Simulation summary

At the PET-OMAD-S (machine-learned potential) level, In8Sn [I4/mmm] (remark: doubtful: it relaxed to a cell whose proportions differ from the given one's by over 8%) shows a formation energy from the elements of 0.0 eV/atom.

According to DD-PBE0, oxygen-site phosphorus (3-fold site) in OII-hafnium(IV) oxide (1 out of 16) has a calculated largest Eg near the Fermi energy of 1.857 eV, a calculated HOMO-LUMO gap of 1.857 eV, a cell spin magnetic moment of 1 Bohr magnetons and a max. atomic spin moment ms of 0.439 Bohr magnetons. As measured, HfO2 (phase not stated) has a band gap of 6.0 eV (gate oxide).

At the AM05 level, palladium-site arsenic in pyrite-type palladium dinitride (1 out of 16) (remark: doubtful: it includes the strain energy of another functional's geometry) shows a ΔE_sub of 1.2 eV.

At the r²SCAN level, a neutral titanium vacancy in TiW2Mo4Al [R-3m] (simulation box of 32 atoms) shows an avg. 1NN radial relaxation around the defect (+ outward, − inward) of -0.092 Å and a largest displacement of a host atom of 0.102 Å.